Calculated properties

| compound | space group | functional | strain at the best match to Co(0001) that keeps its symmetry [%] |
|---|---|---|---|
| 2H-CuFeO2 | P6_3/mmc | r²SCAN+U | 6.1 |
| LiNbO3-type FeO3Sc | R3c | r²SCAN+U | 5.0 |